When C<sub>19</sub>H<sub>17</sub>BrO<sub>2</sub> (space group P2<sub>1</sub>, monoclinic) is calculated with r2SCAN+rVV10, the avg. Bader charge (C) is 0.09 e, the avg. Bader charge (H) is 0.05 e, the avg. Bader charge (O) is -1.17 e and the avg. Bader charge (Br) is -0.08 e. We ran DFT-r2SCAN on Sr2MgPd4Ge3 (space group P-4m2) and found that its avg. Bader charge (Sr) is 1.40 e, its avg. Bader charge (Mg) is 1.50 e, its avg. Bader charge (Pd) is -0.94 e and its avg. Bader charge (Ge) is -0.18 e. We ran DFT-r2SCAN on YAgAu4 (space group F-43m) and found that its avg. Bader charge (Y) is 1.87 e, its avg. Bader charge (Ag) is -0.03 e and its avg. Bader charge (Au) is -0.46 e. When MgNb<sub>2</sub>Rh<sub>2</sub> (space group P4/mbm, tetragonal) is calculated with DFT-r2SCAN, the avg. Bader charge (Mg) is 1.47 e, the avg. Bader charge (Nb) is 0.94 e and the avg. Bader charge (Rh) is -1.64 e. When Zr<sub>6</sub>FeRh<sub>5</sub> (space group Cmmm, orthorhombic) is calculated with DFT-r2SCAN, the avg. Bader charge (Zr) is 1.52 e, the avg. Bader charge (Fe) is -0.96 e and the avg. Bader charge (Rh) is -1.63 e. When Hf<sub>7</sub>SiO<sub>16</sub> (space group P1, triclinic) is calculated with DFT-r2SCAN, the avg. Bader charge (Hf) is 2.73 e, the avg. Bader charge (Si) is 3.29 e and the avg. Bader charge (O) is -1.40 e. We ran r2SCAN+rVV10 on SrGa2PaI8 (space group P2/m) and found that its avg. Bader charge (Sr) is 1.55 e, its avg. Bader charge (Ga) is 0.59 e, its avg. Bader charge (Pa) is 2.09 e and its avg. Bader charge (I) is -0.60 e. We ran DFT-r2SCAN on Fe<sub>4</sub>Ni<sub>15</sub>Pt (space group P4/mmm, tetragonal) and found that its avg. Bader charge (Fe) is 0.52 e, its avg. Bader charge (Ni) is -0.09 e and its avg. Bader charge (Pt) is -0.68 e. We ran DFT-r2SCAN on LaRh<sub>2</sub>Cu<sub>4</sub> (space group I4/mmm, tetragonal) and found that its avg. Bader charge (La) is 1.48 e, its avg. Bader charge (Rh) is -0.47 e and its avg. Bader charge (Cu) is -0.14 e. We ran r2SCAN+rVV10 on Zr<sub>3</sub>Bi<sub>2</sub> (space group Pnma, orthorhombic) and found that its avg. Bader charge (Zr) is 1.00 e and its avg. Bader charge (Bi) is -1.51 e. We ran r2SCAN+rVV10 on Tl<sub>2</sub>IrBr<sub>2</sub>F<sub>4</sub> (space group C2/m, monoclinic) and found that its avg. Bader charge (Tl) is 0.81 e, its avg. Bader charge (Ir) is 1.76 e, its avg. Bader charge (Br) is -0.39 e and its avg. Bader charge (F) is -0.65 e. We ran r2SCAN+rVV10 on C<sub>4</sub>H<sub>2</sub>CuN<sub>2</sub>O<sub>2</sub> (space group C2/c, monoclinic) and found that its avg. Bader charge (Cu) is 1.18 e, its avg. Bader charge (C) is 0.63 e, its avg. Bader charge (O) is -1.21 e, its avg. Bader charge (N) is -0.77 e and its avg. Bader charge (H) is 0.13 e. When Y<sub>3</sub>Ir<sub>2</sub>PtZn<sub>3</sub> (space group P-62m, hexagonal) is calculated with DFT-r2SCAN, the avg. Bader charge (Y) is 1.71 e, the avg. Bader charge (Ir) is -1.92 e, the avg. Bader charge (Pt) is -1.52 e and the avg. Bader charge (Zn) is 0.07 e. We ran DFT-r2SCAN on NbRuGe (space group P-62m, hexagonal) and found that its avg. Bader charge (Nb) is 1.23 e, its avg. Bader charge (Ru) is -0.66 e and its avg. Bader charge (Ge) is -0.57 e. When La6Sb3Se2S (space group C2/m) is calculated with r2SCAN+rVV10, the avg. Bader charge (La) is 1.58 e, the avg. Bader charge (Sb) is -1.67 e, the avg. Bader charge (Se) is -1.46 e and the avg. Bader charge (S) is -1.54 e. We ran DFT-r2SCAN on CsIn3F10 (space group Pmma) and found that its avg. Bader charge (Cs) is 0.94 e, its avg. Bader charge (In) is 2.24 e and its avg. Bader charge (F) is -0.77 e.